Computed values

[r²SCAN+rVV10] MFM capacitor at V = 0 (film: Pca21 Hf0.5Zr0.5O2 (001), both electrodes: W (110)), 8 cation planes thick, ordered alloy, bcc W strained to fit the film, abrupt single-domain model, polarization counted from cubic fluorite, with 1/2 O removed and 1/2 F added for each outermost cation at its top interface, polarized away from the top interface, at the interface that the polarization points away from (remark: not checked against measurements): areal density of O(film)–W(electrode) contacts = 7.6 per nm², length of the shortest contact between oxygen in the film and tungsten in the electrode = 2.13 angstrom, average O(film)–W(electrode) bond length = 2.17 angstrom, areal density of F(film)–W(electrode) contacts = 5.0 per nm², length of the shortest contact between fluorine in the film and tungsten in the electrode = 2.17 angstrom, average F(film)–W(electrode) bond length = 2.19 angstrom